C15 ZrCo2, biaxially strained by +0.5% in the (001) plane by PBEsol (remark: without LO-TO splitting) -> maximum zone-center phonon frequency (no LO-TO splitting) 309 1/cm
HfTi2SnS8 in P3m1, at 2 GPa by r2SCAN+D3(BJ) -> hole effective mass (harmonic mean over directions) 0.814 m0
Cu2InBS4 in I-4 by PBEsol -> volume per atom 17.1 Å³/atom
COTe in R3m, rhombohedral by rev-vdW-DF2 -> incompressibility 5 GPa
Sc5Ge3 in P63/mcm, +3% biaxial strain in the (0001) plane, other dimensions held by r²SCAN (remark: doubtful: the average over energy may be far from the value at the Fermi level itself, and can even change the other way) -> N(E) within ~0.4 eV of EF 0.646 states/eV per atom
cytosine monohydrate (C4H7N3O2) in P21/c, monoclinic by rVV10 -> E_f -0.26 eV/atom
ZrNbPd12Sb2 in I4/mmm, +0.8% uniaxial strain along [100] by r²SCAN -> N(E) within ~0.4 eV of EF 0.460 states/eV per atom, elastic strain energy 0.356 meV/atom, σ (uniaxial, tension positive) 0.940 GPa
Co2LiSi in Fm-3m, cubic by LDA -> elastic stiffness coefficient c44 148.0 GPa, polycrystalline Poisson's ratio ν (Hill average) 0.234, polycrystalline longitudinal sound velocity 7.604 km s⁻¹, transverse sound velocity vt of the polycrystalline aggregate 4.479 km s⁻¹, Debye temperature from elastic constants 696.8 K